Relaxed structures from a DFT study of C on Si's site at the Si core of the basal 30° Shockley partial in SiC (P63mc)

They can include metastable forms and reference structures, such as a clean host or a free molecule. Learned potentials proposed many of the starting structures, and made any amorphous part.

The defect in the dipole's cell (C449Si447), relaxed in r2SCAN:
896
Lattice="19.1785 -20.1684 -0.681 18.2296 20.1684 0.7312 0 0 12.3107" pbc="T T T"
Si 11.87 0.264 0.046
Si 20.824 -2.195 0.133
C 15.4 -0.33 0.086
C 17.265 -17.956 0.193
Si 20.832 -17.332 0.196
C 20.885 -15.442 0.25
C 20.9 -5.349 0.242
Si 19.109 -4.727 0.228
C 19.058 -2.832 0.158
C 24.481 -2.748 0.176
Si 15.495 -2.219 0.193
Si 26.285 -2.063 0.183
C 15.551 -15.435 0.287
Si 19.111 -14.809 0.261
C 19.14 -12.913 0.291
C 24.501 -12.925 0.314
Si 15.584 -12.289 0.326
Si 20.925 -12.288 0.292
C 15.592 -10.405 0.325
C 20.933 -10.396 0.302
Si 17.369 -9.772 0.302
Si 22.715 -9.759 0.323
C 17.363 -7.879 0.284
C 22.707 -7.858 0.316
Si 15.583 -7.262 0.299
Si 20.92 -7.24 0.283
C 15.564 -5.376 0.271
Si 13.784 -4.757 0.311
Si 24.496 -4.668 0.274
C 13.745 -2.863 0.275
Si 10.25 -2.319 0.337
C 13.806 -12.907 0.365
C 10.256 -10.397 0.427
C 26.288 -10.4 0.383
Si 12.035 -9.779 0.376
Si 28.071 -9.764 0.45
C 12.033 -7.896 0.356
Si 10.253 -7.289 0.417
Si 26.287 -7.206 0.39
C 10.25 -5.416 0.421
C 26.288 -5.295 0.355
C 28.068 -7.851 0.475
Si 8.479 -4.787 0.495
Si 29.886 -4.678 0.538
C 8.486 -2.908 0.535
C 31.665 -5.34 0.595
C 29.918 -2.766 0.597
Si 8.666 0.247 0.591
C 3.217 -2.845 0.666
Si 4.996 -2.222 0.65
Si 31.732 -2.179 0.689
C 5.07 -0.328 0.748
C 31.8 -0.287 0.834
Si 3.321 0.312 0.777
Si 35.413 0.322 0.836
Si 30.02 0.368 0.91
C 3.422 2.203 0.874
Si 7.049 2.788 0.938
C 8.847 2.115 0.989
C 30.198 2.24 1.034
Si 33.735 2.846 0.964
C 7.09 4.686 0.996
Si 5.302 5.339 0.964
Si 7.112 7.863 1.04
Si 28.452 2.857 1.123
C 28.47 4.755 1.147
Si 10.699 5.298 1.122
Si 32.016 5.372 1.071
C 10.69 7.213 1.123
Si 26.711 5.397 1.236
C 26.709 7.281 1.229
Si 12.473 7.855 1.205
Si 28.484 7.898 1.171
C 12.464 9.756 1.215
Si 24.927 10.395 1.227
C 24.928 12.277 1.223
Si 12.468 12.93 1.247
C 25.01 2.266 1.307
C 12.498 4.684 1.258
C 23.187 4.75 1.319
Si 16.079 5.35 1.327
Si 21.408 5.371 1.34
C 16.053 7.247 1.283
C 21.386 7.263 1.308
Si 17.829 7.876 1.304
Si 23.157 7.89 1.282
C 17.818 9.766 1.292
C 23.151 9.772 1.264
Si 14.247 10.393 1.261
Si 19.597 10.399 1.292
C 14.25 12.295 1.281
C 19.602 12.292 1.299
Si 17.826 12.916 1.308
Si 23.158 12.907 1.269
C 17.85 14.805 1.339
C 23.173 14.79 1.3
Si 16.078 15.44 1.338
Si 21.408 15.43 1.337
Si 25.187 0.387 1.386
C 14.343 2.189 1.422
C 19.711 2.216 1.428
Si 12.526 2.786 1.353
Si 17.922 2.837 1.427
Si 23.233 2.863 1.365
C 17.868 4.726 1.358
C 16.127 17.335 1.398
Si 17.917 17.964 1.416
C 23.409 -0.277 1.489
Si 19.814 0.322 1.534
C 17.995 19.86 1.494
C 18.066 -0.321 1.575
Si 14.456 0.298 1.6
C 19.926 -17.959 1.721
Si 18.161 -17.329 1.741
C 16.398 -2.846 1.731
C 21.749 -2.811 1.687
Si 18.156 -2.209 1.685
Si 23.525 -2.16 1.677
C 12.666 -0.352 1.694
C 18.212 -15.44 1.795
Si 16.443 -14.807 1.826
Si 21.791 -14.814 1.798
C 21.818 -12.915 1.828
Si 18.251 -12.29 1.835
C 18.26 -10.401 1.84
Si 20.039 -9.766 1.838
C 14.694 -7.883 1.847
C 20.032 -7.87 1.823
Si 18.249 -7.252 1.816
C 18.228 -5.363 1.779
C 23.591 -5.323 1.809
Si 16.444 -4.739 1.792
Si 21.792 -4.709 1.771
C 27.207 -2.721 1.813
Si 12.831 -2.235 1.807
C 16.469 -12.914 1.856
Si 12.919 -12.284 1.912
Si 23.606 -12.292 1.85
C 12.925 -10.404 1.907
C 23.611 -10.394 1.868
Si 14.701 -9.775 1.867
Si 25.394 -9.756 1.912
C 25.39 -7.843 1.918
Si 12.913 -7.269 1.883
Si 23.601 -7.222 1.855
C 12.895 -5.381 1.867
Si 11.114 -4.76 1.943
Si 27.192 -4.647 1.899
Si 9.364 -9.78 1.975
C 9.362 -7.903 1.962
Si 7.589 -7.279 2.022
Si 28.967 -7.217 2.031
C 7.597 -5.403 2.045
C 28.976 -5.309 2.047
C 11.069 -2.833 1.95
Si 5.838 -4.752 2.105
Si 7.664 -2.26 2.117
Si 29.021 -2.136 2.149
Si 32.578 -4.717 2.156
C 5.875 -2.857 2.163
C 32.625 -2.82 2.22
Si 2.344 -2.209 2.216
C 7.825 -0.368 2.195
Si 34.424 -2.199 2.262
C 2.413 -0.313 2.294
Si 0.658 0.319 2.317
Si 6.023 0.287 2.277
C 34.504 -0.304 2.355
Si 32.742 0.332 2.384
C 6.124 2.175 2.444
Si 4.342 2.82 2.43
C 29.153 -0.258 2.456
C 32.838 2.22 2.495
C 4.393 4.714 2.487
Si 9.781 2.727 2.619
Si 31.086 2.86 2.565
C 9.792 4.646 2.625
C 31.121 4.746 2.614
Si 8.001 5.31 2.559
C 8.008 7.223 2.584
C 27.588 2.361 2.705
Si 29.36 5.394 2.676
C 29.371 7.278 2.694
Si 9.793 7.852 2.652
C 9.787 9.758 2.678
Si 11.569 10.396 2.744
Si 25.84 2.926 2.822
C 25.822 4.794 2.799
Si 13.396 5.33 2.799
Si 24.053 5.397 2.844
C 13.376 7.232 2.76
C 18.723 7.255 2.849
C 24.042 7.28 2.82
Si 15.155 7.867 2.81
Si 20.495 7.883 2.845
Si 25.818 7.896 2.774
C 15.143 9.761 2.806
C 20.486 9.769 2.829
C 25.816 9.771 2.757
Si 16.925 10.395 2.828
Si 22.263 10.399 2.808
C 11.569 12.305 2.771
C 16.93 12.292 2.841
C 22.267 12.288 2.81
Si 15.151 12.918 2.83
Si 20.494 12.914 2.838
C 11.608 2.135 2.896
C 22.369 2.231 2.927
Si 15.242 2.824 2.949
C 15.193 4.714 2.867
C 20.532 4.735 2.892
Si 18.749 5.36 2.889
C 15.175 14.81 2.861
C 20.514 14.801 2.87
Si 18.746 15.436 2.887
C 18.79 17.331 2.945
C 25.956 -0.286 2.965
Si 22.483 0.339 3.027
C 17.041 2.206 2.975
Si 20.585 2.846 2.95
C 15.409 -0.334 3.131
C 20.726 -0.309 3.083
Si 17.156 0.311 3.088
Si 27.589 0.55 3.082
C 19.06 -2.831 3.236
Si 20.828 -2.196 3.208
C 17.261 -17.957 3.27
Si 20.833 -17.333 3.271
C 20.886 -15.442 3.327
Si 19.112 -14.809 3.338
C 15.565 -5.377 3.345
C 20.902 -5.35 3.317
Si 19.11 -4.726 3.306
C 13.746 -2.868 3.332
C 24.439 -2.796 3.258
Si 15.496 -2.223 3.257
Si 26.214 -2.135 3.269
Si 11.794 0.254 3.295
C 15.546 -15.437 3.364
C 13.802 -12.908 3.443
C 19.14 -12.913 3.369
C 24.499 -12.922 3.391
Si 15.582 -12.29 3.402
Si 20.925 -12.288 3.369
C 15.591 -10.406 3.4
C 20.933 -10.396 3.379
Si 17.369 -9.772 3.379
Si 22.715 -9.759 3.399
C 12.033 -7.896 3.434
C 17.363 -7.879 3.36
C 22.709 -7.856 3.392
Si 15.583 -7.262 3.376
Si 20.921 -7.241 3.359
C 26.284 -5.294 3.432
Si 13.785 -4.759 3.384
Si 24.477 -4.691 3.353
C 10.258 -10.399 3.504
C 26.289 -10.4 3.461
Si 12.036 -9.779 3.452
Si 28.071 -9.764 3.527
Si 10.253 -7.29 3.485
Si 26.287 -7.206 3.467
C 10.248 -5.418 3.492
C 28.068 -7.849 3.552
Si 8.476 -4.793 3.584
Si 29.894 -4.693 3.62
C 8.474 -2.918 3.646
Si 10.23 -2.318 3.597
C 31.671 -5.346 3.673
C 3.217 -2.844 3.737
C 29.938 -2.797 3.683
Si 4.997 -2.222 3.719
Si 31.748 -2.188 3.768
C 5.079 -0.327 3.792
Si 3.325 0.312 3.834
Si 8.594 0.262 3.841
C 31.87 -0.296 3.918
Si 35.404 0.321 3.915
C 3.425 2.202 3.948
Si 30.135 0.344 3.999
Si 7.035 2.803 4.023
Si 33.73 2.843 4.041
Si 5.299 5.344 4.043
C 8.812 2.138 4.085
C 30.198 2.24 4.11
C 7.082 4.696 4.075
Si 32.01 5.371 4.149
Si 7.111 7.863 4.117
C 10.219 -0.507 4.159
Si 28.476 2.964 4.225
C 28.486 4.819 4.242
Si 10.7 5.298 4.196
C 10.691 7.213 4.199
Si 28.486 7.894 4.249
C 12.504 4.689 4.329
Si 26.708 5.416 4.318
C 26.707 7.292 4.309
Si 12.473 7.854 4.282
C 12.465 9.755 4.293
C 23.15 9.774 4.343
Si 14.248 10.392 4.338
Si 24.927 10.396 4.304
C 24.929 12.278 4.299
Si 12.472 12.927 4.325
Si 23.158 12.907 4.344
C 25.002 2.251 4.393
Si 12.539 2.796 4.425
Si 23.228 2.864 4.449
C 17.867 4.725 4.435
C 23.184 4.752 4.399
Si 16.078 5.348 4.405
Si 21.407 5.372 4.419
C 16.053 7.246 4.361
C 21.385 7.264 4.387
Si 17.829 7.876 4.381
Si 23.155 7.895 4.361
C 17.818 9.766 4.369
Si 19.596 10.399 4.369
C 14.252 12.293 4.359
C 19.602 12.292 4.377
Si 17.826 12.916 4.386
C 17.849 14.806 4.417
C 23.173 14.791 4.373
Si 16.076 15.441 4.416
Si 21.408 15.431 4.412
Si 25.08 0.351 4.513
C 14.36 2.191 4.494
C 19.711 2.215 4.504
Si 17.921 2.834 4.504
C 16.124 17.337 4.477
Si 17.915 17.964 4.495
C 23.352 -0.297 4.601
Si 19.814 0.32 4.61
C 17.989 19.86 4.574
C 18.054 -0.319 4.652
Si 14.541 0.297 4.662
C 19.929 -17.96 4.797
Si 18.163 -17.331 4.817
C 16.389 -2.842 4.809
C 21.737 -2.821 4.77
Si 18.151 -2.208 4.762
Si 23.507 -2.18 4.763
C 12.85 -0.367 4.751
C 18.213 -15.44 4.871
Si 16.443 -14.807 4.902
Si 21.788 -14.811 4.876
C 16.469 -12.913 4.933
C 21.817 -12.913 4.906
Si 18.25 -12.29 4.912
Si 23.606 -12.292 4.928
C 18.259 -10.401 4.917
C 23.61 -10.394 4.946
Si 14.706 -9.779 4.945
Si 20.039 -9.766 4.915
C 14.706 -7.895 4.924
C 20.031 -7.87 4.9
Si 18.248 -7.252 4.893
Si 23.6 -7.227 4.936
C 12.929 -5.42 4.944
C 18.226 -5.363 4.856
C 23.585 -5.332 4.893
Si 16.44 -4.737 4.869
Si 21.786 -4.716 4.85
C 27.207 -2.719 4.892
Si 12.876 -2.262 4.881
Si 12.921 -12.279 4.993
C 12.927 -10.401 4.985
Si 25.394 -9.757 4.99
C 9.365 -7.895 5.04
C 25.39 -7.845 4.995
Si 12.93 -7.289 4.961
Si 11.155 -4.839 5.018
Si 27.192 -4.651 4.979
C 11.169 -3.009 5.02
Si 9.366 -9.776 5.052
Si 7.588 -7.281 5.101
Si 28.966 -7.219 5.111
C 7.59 -5.408 5.125
C 28.976 -5.313 5.128
Si 5.828 -4.758 5.183
Si 32.578 -4.719 5.238
C 5.842 -2.871 5.242
Si 7.601 -2.252 5.199
Si 29.048 -2.157 5.226
C 32.625 -2.822 5.308
Si 2.35 -2.209 5.293
Si 34.424 -2.2 5.345
C 7.613 -0.358 5.295
C 2.431 -0.313 5.369
C 34.507 -0.305 5.447
Si 0.667 0.318 5.392
Si 5.927 0.303 5.368
Si 27.632 0.548 5.438
C 29.268 -0.292 5.549
Si 32.748 0.33 5.486
C 6.099 2.189 5.524
Si 4.331 2.832 5.51
C 32.838 2.218 5.578
C 4.387 4.721 5.565
Si 8.002 5.311 5.636
Si 9.8 2.74 5.687
Si 31.085 2.858 5.651
C 9.797 4.653 5.702
C 31.121 4.746 5.696
C 8.008 7.224 5.662
Si 9.793 7.851 5.73
C 27.619 2.365 5.796
Si 29.365 5.407 5.776
C 13.374 7.23 5.838
C 29.374 7.286 5.783
C 9.787 9.758 5.756
C 25.817 9.776 5.836
Si 11.569 10.395 5.822
C 11.569 12.303 5.849
C 10.245 -0.516 5.899
Si 25.853 2.916 5.905
C 15.191 4.713 5.947
C 25.827 4.789 5.876
Si 13.395 5.326 5.88
Si 24.055 5.396 5.922
C 18.722 7.255 5.927
C 24.044 7.281 5.898
Si 15.154 7.866 5.888
Si 20.495 7.884 5.923
Si 25.818 7.901 5.854
C 15.143 9.76 5.884
C 20.486 9.77 5.907
Si 16.925 10.395 5.906
Si 22.263 10.402 5.886
C 16.93 12.292 5.919
C 22.268 12.291 5.888
Si 15.151 12.917 5.908
Si 20.495 12.915 5.916
C 15.175 14.81 5.939
C 20.516 14.803 5.947
C 11.639 2.154 5.955
C 22.363 2.229 6.007
Si 15.239 2.823 6.03
Si 20.583 2.847 6.029
C 20.53 4.735 5.97
Si 18.748 5.36 5.966
Si 18.747 15.437 5.965
C 18.793 17.332 6.022
C 26.055 -0.249 6.073
Si 22.46 0.335 6.124
C 17.04 2.206 6.056
C 15.402 -0.33 6.241
C 20.712 -0.311 6.169
Si 11.87 0.264 6.202
Si 17.154 0.311 6.185
C 17.265 -17.957 6.348
C 19.056 -2.833 6.313
C 24.45 -2.787 6.336
Si 15.496 -2.219 6.348
Si 20.821 -2.198 6.287
Si 20.831 -17.333 6.351
C 15.55 -15.435 6.442
C 20.885 -15.442 6.404
Si 19.111 -14.809 6.416
C 19.14 -12.913 6.446
Si 20.924 -12.289 6.447
C 17.363 -7.879 6.439
Si 20.92 -7.242 6.438
C 15.565 -5.376 6.426
C 20.899 -5.352 6.396
Si 19.108 -4.728 6.383
Si 24.481 -4.688 6.43
C 13.746 -2.863 6.43
Si 26.236 -2.118 6.356
C 13.805 -12.906 6.52
C 24.501 -12.925 6.469
Si 15.584 -12.289 6.481
C 15.592 -10.405 6.481
C 20.932 -10.397 6.457
C 26.288 -10.401 6.538
Si 12.036 -9.778 6.532
Si 17.369 -9.772 6.457
Si 22.714 -9.761 6.478
C 12.033 -7.895 6.512
C 22.707 -7.86 6.471
Si 15.583 -7.262 6.454
Si 26.286 -7.209 6.545
C 26.284 -5.297 6.51
Si 13.784 -4.757 6.466
Si 10.25 -2.319 6.492
C 10.257 -10.395 6.583
Si 28.071 -9.765 6.605
C 28.068 -7.852 6.631
Si 10.253 -7.289 6.573
C 10.25 -5.416 6.576
Si 8.479 -4.787 6.651
Si 29.891 -4.694 6.706
C 8.486 -2.908 6.69
Si 8.666 0.247 6.747
C 31.669 -5.347 6.753
C 3.216 -2.845 6.821
C 29.929 -2.795 6.779
Si 4.996 -2.222 6.805
Si 31.74 -2.184 6.857
C 5.07 -0.328 6.903
Si 3.32 0.312 6.932
C 31.841 -0.291 7.023
Si 35.413 0.321 6.994
C 3.422 2.203 7.028
Si 30.079 0.355 7.112
C 8.847 2.115 7.144
Si 7.049 2.788 7.093
Si 33.736 2.845 7.119
Si 5.302 5.339 7.12
C 30.201 2.238 7.199
C 7.089 4.686 7.151
Si 32.016 5.373 7.226
Si 7.112 7.862 7.195
Si 28.468 2.907 7.331
C 28.48 4.787 7.332
Si 10.699 5.298 7.277
C 10.69 7.213 7.278
Si 28.486 7.9 7.329
C 12.498 4.684 7.413
Si 26.711 5.41 7.398
C 16.053 7.246 7.438
C 26.709 7.29 7.387
Si 12.473 7.854 7.361
Si 23.154 7.895 7.439
C 12.464 9.755 7.37
C 17.818 9.766 7.447
C 23.15 9.775 7.42
Si 14.248 10.391 7.416
Si 19.597 10.399 7.447
Si 24.927 10.396 7.383
C 14.252 12.293 7.437
C 24.929 12.278 7.378
Si 12.471 12.926 7.403
Si 23.158 12.907 7.425
C 25.006 2.263 7.472
Si 12.526 2.786 7.508
Si 23.229 2.864 7.526
C 17.868 4.726 7.513
C 23.184 4.752 7.476
Si 16.079 5.35 7.483
Si 21.406 5.372 7.497
C 21.385 7.264 7.464
Si 17.829 7.876 7.459
C 19.602 12.292 7.454
Si 17.826 12.916 7.463
C 17.85 14.806 7.494
C 23.173 14.79 7.456
Si 16.078 15.44 7.494
Si 21.408 15.431 7.492
Si 25.136 0.374 7.59
C 14.343 2.189 7.577
C 19.71 2.216 7.583
Si 17.921 2.837 7.581
C 16.127 17.335 7.555
Si 17.917 17.964 7.572
C 18.066 -0.321 7.731
C 23.382 -0.287 7.671
Si 19.814 0.321 7.692
C 17.995 19.859 7.65
C 21.738 -2.818 7.846
Si 18.155 -2.21 7.841
Si 23.51 -2.173 7.837
C 12.666 -0.352 7.849
Si 14.457 0.298 7.755
C 19.927 -17.959 7.876
Si 18.162 -17.329 7.896
C 18.213 -15.44 7.95
C 18.228 -5.364 7.935
Si 16.444 -4.739 7.947
Si 21.787 -4.714 7.928
C 16.398 -2.846 7.887
Si 16.444 -14.806 7.981
Si 21.791 -14.814 7.953
C 16.47 -12.914 8.011
C 21.818 -12.915 7.984
Si 18.251 -12.29 7.99
Si 23.606 -12.292 8.006
C 18.26 -10.401 7.995
C 23.61 -10.394 8.024
Si 14.702 -9.773 8.022
Si 20.039 -9.766 7.993
C 14.695 -7.882 8.002
C 20.032 -7.87 7.979
Si 12.914 -7.268 8.039
Si 18.249 -7.252 7.971
Si 23.599 -7.228 8.013
C 12.895 -5.381 8.022
C 23.585 -5.333 7.969
C 27.192 -2.727 7.974
Si 12.831 -2.235 7.962
Si 12.922 -12.279 8.07
C 12.927 -10.401 8.062
Si 9.365 -9.779 8.131
Si 25.394 -9.758 8.068
C 9.362 -7.902 8.117
C 25.389 -7.846 8.073
Si 11.114 -4.76 8.098
Si 27.187 -4.654 8.058
C 11.069 -2.833 8.105
Si 7.589 -7.279 8.177
Si 28.965 -7.221 8.19
C 7.597 -5.403 8.2
C 28.972 -5.316 8.209
Si 5.837 -4.751 8.26
Si 32.579 -4.72 8.315
C 5.875 -2.857 8.318
Si 7.664 -2.26 8.272
Si 29.011 -2.136 8.312
C 32.63 -2.824 8.385
Si 2.344 -2.209 8.371
Si 34.427 -2.2 8.423
C 7.825 -0.368 8.35
C 2.414 -0.313 8.449
Si 6.023 0.287 8.432
C 34.515 -0.305 8.524
Si 0.66 0.319 8.473
C 29.123 -0.245 8.64
Si 32.758 0.332 8.557
C 6.124 2.175 8.6
Si 4.342 2.82 8.585
C 4.393 4.714 8.643
C 32.847 2.22 8.655
Si 31.098 2.866 8.723
Si 8.001 5.31 8.714
C 8.008 7.223 8.739
Si 9.781 2.727 8.774
C 9.791 4.646 8.78
C 31.127 4.752 8.772
Si 29.369 5.409 8.847
Si 9.793 7.851 8.807
C 9.787 9.757 8.834
C 27.589 2.341 8.898
C 13.376 7.232 8.915
C 29.375 7.287 8.859
Si 25.818 7.898 8.932
C 25.816 9.773 8.914
Si 11.569 10.395 8.9
C 11.568 12.303 8.927
Si 25.839 2.925 8.987
C 15.193 4.714 9.022
C 20.53 4.735 9.048
C 25.824 4.794 8.955
Si 13.396 5.33 8.954
Si 18.748 5.36 9.045
Si 24.053 5.397 8.999
C 18.722 7.255 9.005
C 24.043 7.281 8.975
Si 15.155 7.867 8.965
Si 20.495 7.884 9.001
C 15.143 9.76 8.961
C 20.486 9.77 8.985
Si 16.925 10.395 8.984
Si 22.263 10.4 8.965
C 16.93 12.292 8.997
C 22.267 12.289 8.966
Si 15.151 12.917 8.985
Si 20.494 12.914 8.994
C 15.176 14.809 9.017
C 20.515 14.801 9.025
Si 18.747 15.436 9.043
C 11.608 2.135 9.051
C 17.041 2.206 9.13
C 22.362 2.23 9.083
Si 15.242 2.824 9.105
Si 20.581 2.847 9.106
C 18.791 17.33 9.101
C 20.72 -0.31 9.247
C 25.969 -0.279 9.157
Si 17.155 0.31 9.244
Si 22.473 0.337 9.197
C 15.408 -0.334 9.287
C 17.266 -17.957 9.427
Si 20.833 -17.333 9.427
C 19.058 -2.832 9.394
C 24.435 -2.797 9.414
Si 15.495 -2.223 9.413
Si 20.825 -2.197 9.367
Si 26.208 -2.137 9.433
Si 11.794 0.254 9.45
Si 27.574 0.552 9.368
C 15.551 -15.435 9.521
C 20.886 -15.442 9.482
Si 19.112 -14.809 9.493
C 19.14 -12.913 9.524
C 24.499 -12.922 9.547
Si 20.925 -12.288 9.524
C 20.933 -10.396 9.535
Si 17.369 -9.772 9.535
C 17.363 -7.879 9.516
Si 15.584 -7.262 9.531
Si 20.921 -7.241 9.517
C 15.565 -5.376 9.501
C 20.901 -5.35 9.475
Si 13.785 -4.759 9.539
Si 19.109 -4.727 9.463
Si 24.475 -4.692 9.508
C 13.746 -2.868 9.488
C 13.805 -12.905 9.599
Si 15.584 -12.289 9.557
C 15.592 -10.405 9.555
C 26.288 -10.401 9.617
Si 12.036 -9.778 9.608
Si 22.715 -9.759 9.557
C 12.033 -7.896 9.589
C 22.709 -7.856 9.551
Si 10.253 -7.29 9.641
Si 26.285 -7.209 9.623
C 10.248 -5.418 9.647
C 26.28 -5.299 9.589
C 10.257 -10.396 9.661
Si 28.071 -9.765 9.683
C 28.067 -7.853 9.709
Si 8.476 -4.792 9.739
C 31.668 -5.343 9.829
Si 29.889 -4.686 9.78
C 8.474 -2.918 9.801
C 29.927 -2.782 9.846
Si 10.23 -2.317 9.753
C 3.218 -2.845 9.892
Si 4.998 -2.222 9.874
Si 31.74 -2.19 9.927
C 5.08 -0.327 9.947
Si 3.325 0.312 9.989
Si 8.593 0.262 9.996
C 31.853 -0.296 10.086
Si 35.411 0.321 10.075
C 3.425 2.202 10.103
Si 30.123 0.365 10.169
C 8.812 2.138 10.24
Si 7.035 2.803 10.178
Si 33.737 2.845 10.199
C 7.082 4.696 10.23
Si 5.299 5.344 10.198
C 10.219 -0.507 10.314
C 30.212 2.253 10.262
Si 32.016 5.374 10.305
Si 7.111 7.862 10.273
Si 28.486 2.954 10.395
C 28.487 4.809 10.407
Si 10.7 5.298 10.351
C 10.691 7.213 10.355
Si 12.473 7.854 10.438
Si 28.487 7.898 10.408
C 12.464 9.755 10.448
C 24.988 2.252 10.54
C 12.504 4.689 10.484
Si 26.712 5.41 10.474
C 16.052 7.246 10.516
C 21.386 7.264 10.542
C 26.709 7.289 10.465
Si 17.828 7.876 10.537
Si 23.157 7.891 10.518
C 17.817 9.766 10.525
C 23.151 9.772 10.499
Si 14.248 10.392 10.494
Si 19.596 10.398 10.525
Si 24.927 10.396 10.46
C 14.251 12.294 10.514
C 19.602 12.292 10.533
C 24.929 12.278 10.455
Si 12.47 12.928 10.48
Si 17.826 12.916 10.541
Si 23.158 12.907 10.5
C 23.173 14.791 10.528
C 14.36 2.191 10.649
Si 12.539 2.796 10.58
Si 23.223 2.865 10.602
C 17.866 4.725 10.591
C 23.184 4.751 10.553
Si 16.077 5.348 10.561
Si 21.407 5.372 10.575
C 17.85 14.805 10.572
Si 16.078 15.44 10.572
Si 21.409 15.431 10.567
C 16.127 17.335 10.634
Si 25.101 0.362 10.683
C 19.708 2.216 10.661
Si 17.919 2.835 10.66
Si 17.917 17.964 10.651
C 17.994 19.859 10.732
C 18.05 -0.319 10.809
C 23.367 -0.292 10.766
Si 14.54 0.297 10.817
Si 19.808 0.321 10.768
C 21.741 -2.817 10.927
Si 18.149 -2.208 10.918
Si 23.513 -2.172 10.92
C 12.85 -0.367 10.906
C 19.931 -17.96 10.954
Si 18.165 -17.329 10.974
C 18.214 -15.439 11.028
Si 21.788 -14.81 11.031
Si 18.247 -7.251 11.049
C 18.225 -5.363 11.013
Si 16.439 -4.737 11.026
Si 21.788 -4.712 11.007
C 16.388 -2.842 10.965
C 27.201 -2.73 11.033
Si 12.876 -2.262 11.036
Si 16.445 -14.805 11.059
C 16.47 -12.912 11.089
C 21.817 -12.913 11.062
Si 12.922 -12.28 11.148
Si 18.251 -12.289 11.068
Si 23.606 -12.292 11.084
C 12.927 -10.401 11.14
C 18.26 -10.401 11.073
C 23.61 -10.394 11.102
Si 14.706 -9.779 11.1
Si 20.039 -9.766 11.071
Si 25.394 -9.757 11.146
C 14.706 -7.895 11.08
C 20.031 -7.869 11.057
Si 12.93 -7.289 11.116
Si 23.601 -7.223 11.095
C 12.929 -5.42 11.099
C 23.589 -5.323 11.054
Si 27.191 -4.653 11.133
Si 9.366 -9.775 11.208
C 9.365 -7.895 11.196
C 25.389 -7.844 11.152
Si 11.155 -4.839 11.173
C 11.169 -3.01 11.175
Si 7.588 -7.281 11.256
Si 28.966 -7.219 11.266
C 7.59 -5.407 11.28
C 28.973 -5.314 11.282
Si 5.828 -4.757 11.338
Si 32.578 -4.717 11.392
C 5.842 -2.87 11.398
Si 7.601 -2.252 11.354
Si 2.352 -2.209 11.448
Si 29 -2.104 11.367
C 32.625 -2.822 11.46
Si 34.423 -2.2 11.499
C 7.614 -0.358 11.45
C 2.434 -0.313 11.525
Si 0.67 0.318 11.549
Si 5.927 0.303 11.523
C 27.625 0.59 11.493
C 34.505 -0.305 11.601
Si 32.745 0.332 11.64
C 29.042 -0.172 11.669
C 6.099 2.189 11.68
C 32.842 2.22 11.733
Si 4.331 2.832 11.665
C 4.387 4.721 11.721
Si 9.8 2.74 11.842
Si 31.092 2.863 11.806
Si 8.002 5.311 11.791
C 8.008 7.223 11.817
C 27.623 2.164 11.885
C 9.797 4.653 11.857
C 31.125 4.749 11.851
Si 29.367 5.406 11.93
C 29.375 7.285 11.938
Si 9.793 7.851 11.885
C 9.787 9.757 11.912
Si 25.873 2.868 12.04
C 25.845 4.756 12.025
Si 13.394 5.326 12.035
C 13.374 7.23 11.994
Si 15.154 7.866 12.043
Si 25.82 7.897 12.009
C 15.143 9.76 12.039
C 25.817 9.773 11.991
Si 11.569 10.395 11.978
Si 22.263 10.4 12.042
C 11.568 12.304 12.004
C 22.268 12.29 12.043
C 10.245 -0.516 12.055
C 26.237 -0.154 12.138
C 11.639 2.154 12.11
C 15.191 4.713 12.103
C 20.53 4.736 12.125
Si 18.748 5.361 12.122
Si 24.065 5.379 12.075
C 18.722 7.255 12.082
C 24.05 7.269 12.053
Si 20.495 7.884 12.078
C 20.486 9.77 12.062
Si 16.925 10.395 12.061
C 16.93 12.292 12.075
Si 15.15 12.918 12.063
Si 20.495 12.915 12.072
C 15.175 14.81 12.094
C 20.517 14.802 12.103
Si 18.748 15.437 12.12
C 17.039 2.206 12.212
C 22.361 2.231 12.161
Si 15.238 2.823 12.185
Si 20.581 2.847 12.184
C 18.795 17.331 12.179
C 20.713 -0.309 12.323
Si 17.152 0.312 12.341
Si 22.462 0.338 12.276
